Simulation summary

Calculations on SnI2Cl6 (space group Cm) with DFT-r2SCAN yield an electric field gradient V_zz at the I site of 192.89 10²¹ V/m², an iodine quadrupole asymmetry parameter of 0.03 and a highest ¹²⁷I NQR frequency of 962.5 MHz.